Task: estimate the r2SCAN ΔSCF on r2SCAN+rVV10 geometries result for a Si atom (bonded to O and 3 C) of intact adsorbed SiMe3(OMe) on adsorbate-free Mo(110) (coverage 0.89 per nm²) (remark: not checked against measurements).
Answer: initial-state part of the Si 2p3/2 shift (relative to Si bonded to O and 3 C in gaseous SiMe3(OMe), after adding the adsorbate-free surface's work function) 1.91 eV

Task: estimate the r2SCAN ΔSCF on r2SCAN+rVV10 geometries result for a surface Si atom (bonded to Si and 2 Ge; 0.9 Å below the surface's top heavy atom; one of 2 alike) of clean p(2×2)-reconstructed Si$_{0.5}$Ge$_{0.5}$(100) surface with asymmetric dimers (remark: one random arrangement of the alloy).
Answer: initial-state contribution to the substrate-referenced silicon 2p3/2 binding-energy shift 0.43 eV

Task: estimate the r2SCAN ΔSCF on r2SCAN+rVV10 geometries result for a surface Si atom (bonded to 3 N; 0.5 Å below the surface's top heavy atom; one of 9 alike) of bare β-Si3N4(0001) (remark: its lab check passed, but had no case like this; the surface is metastable, as it has a lower form).
Answer: initial-state contribution to the substrate-referenced silicon 2p3/2 binding-energy shift 0.56 eV

Task: estimate the r2SCAN ΔSCF on r2SCAN+rVV10 geometries result for a Si atom (bonded to 3 C and Cl) of intact adsorbed SiMe3Cl on bare Co(0001) (coverage 1.19 per nm²) (remark: not checked against measurements; at best metastable, as a reacted form is lower).
Answer: initial-state part of the Si 2p3/2 shift (relative to Si bonded to 3 C and Cl in gaseous SiMe3Cl, after adding the adsorbate-free surface's work function) 1.23 eV